First-principles data

zinc gallium selenide (ZnGa2Se4) in P-42m, same cell size and shape as ZnIn2Se4 / r2SCAN / average nearest-neighbor distance ⟨dNN⟩ 2.510 Å / avg. NN distance at the Ga site (4 neighbors) 2.506 Å
TiCoGe in P-62m, -3.6% uniaxial strain along [11-20], other dimensions held / r2SCAN / average nearest-neighbor distance ⟨dNN⟩ 2.412 Å / shortest Co–neighbor distance in the first coordination shell 2.325 Å / longest Co–neighbour distance in the first coordination sphere 2.962 Å
moganite (silica), (100) biaxial strain, ε∥ = +3%, ε⊥ = 0 / r2SCAN / average nearest-neighbor distance ⟨dNN⟩ 1.613 Å / shortest O–neighbor distance in the first coordination shell 1.612 Å / longest O–neighbour distance in the first coordination sphere 1.619 Å
strontium carbonate (SrCO3) in R3m, uniaxial [1-100] strain of +2%, laterally clamped / r2SCAN / average nearest-neighbor distance ⟨dNN⟩ 1.540 Å / shortest Sr–neighbor distance in the first coordination shell 2.552 Å / longest Sr–neighbour distance in the first coordination sphere 2.775 Å
In4PAsBi2 in P-42m, same cell size and shape as In4PAsSb2 / r2SCAN / average nearest-neighbor distance ⟨dNN⟩ 2.656 Å / avg. NN distance at the Bi site (4 neighbors) 2.827 Å
MgZn7S6Se2 in P3m1, on the lattice of CdZn7S6Se2 / r2SCAN / average nearest-neighbor distance ⟨dNN⟩ 2.365 Å / avg. NN distance at the Mg site (4 neighbors) 2.429 Å
YClBr2 in C2/m, +2.25% biaxial strain in the (001) plane, other dimensions held / HSE06+D3 / average nearest-neighbor distance ⟨dNN⟩ 2.729 Å / shortest Y–neighbor distance in the first coordination shell 2.651 Å / longest Y–neighbour distance in the first coordination sphere 2.810 Å
Ga2BP3 in P3m1, same cell size and shape as Ga2BAs3 / PBEsol / average nearest-neighbor distance ⟨dNN⟩ 2.238 Å / average distance from the P site to the atoms in its nearest-neighbour shell 2.325 Å
laitakarite (Bi4Se3) in R-3m, (0001) biaxial strain, ε∥ = +3%, ε⊥ = 0 / r2SCAN+D3(BJ) / average nearest-neighbor distance ⟨dNN⟩ 2.981 Å / shortest Se–neighbor distance in the first coordination shell 2.919 Å / longest Se–neighbour distance in the first coordination sphere 3.127 Å
Ta2Pd in P4/nmm, +1.5% [001]/[100] shear strain / r2SCAN / average nearest-neighbor distance ⟨dNN⟩ 2.738 Å / shortest Ta–neighbor distance in the first coordination shell 2.703 Å / longest Ta–neighbour distance in the first coordination sphere 3.296 Å
Mo2Ru4AgAl in R-3m, -3.6% uniaxial strain along [0001], other dimensions held / r2SCAN / average nearest-neighbor distance ⟨dNN⟩ 2.512 Å / shortest Mo–neighbor distance in the first coordination shell 2.521 Å / longest Mo–neighbour distance in the first coordination sphere 3.060 Å
ordered Ta0.5Nb0.5Al2 in F-43m, same cell size and shape as ZrNbAl4 / r2SCAN / average nearest-neighbor distance ⟨dNN⟩ 2.749 Å / avg. NN distance at the Ta site (16 neighbors) 3.086 Å
Ti3RuCN3 in R3m, on the lattice of Ti3NbCN3 / PBEsol / average nearest-neighbor distance ⟨dNN⟩ 2.052 Å / avg. NN distance at the Ru site (6 neighbors) 2.209 Å
WRu2Ni in P4/mmm, uniaxial [001] strain of +2%, laterally clamped / r2SCAN / average nearest-neighbor distance ⟨dNN⟩ 2.665 Å / shortest Ru–neighbor distance in the first coordination shell 2.665 Å / longest Ru–neighbour distance in the first coordination sphere 2.702 Å
RbO2Cl in Cmcm, +5.4% [001]/[100] shear strain / r2SCAN / average nearest-neighbor distance ⟨dNN⟩ 1.911 Å / shortest Cl–neighbor distance in the first coordination shell 1.573 Å / longest Cl–neighbour distance in the first coordination sphere 1.573 Å
Mg3HgSe4 in P-43m, on the lattice of Mg3HgS4 / r2SCAN / average nearest-neighbor distance ⟨dNN⟩ 2.462 Å / avg. NN distance at the Se site (4 neighbors) 2.478 Å